First-principles data

| formula | space group | system | method | result |
|---|---|---|---|---|
| TlCoB2O6 | R-3 | neutral O vacancy, 30-atom cell | r2SCAN meta-GGA | total spin magnetic moment of the cell 10 μB; largest on-site spin moment 2.891 μB |
| Pb₄SnSTe₄ | No. 8 | Sb incorporated on the Te sublattice (Sb_Te) (site 4 of 4), site fraction 1/12 | vdW-DF2 | substitution energy 1.4 eV |
| VAgAl₂ | No. 123 | (110) surface plane, 9.7 Å thick | DFT (PBEsol) | work function 4.4 eV |
| RuIrO4 | I41md | (100) surface, 9.5 Å film | r2SCAN+rVV10 | DOS within ~0.2 eV of EF 0.589 states/eV per atom |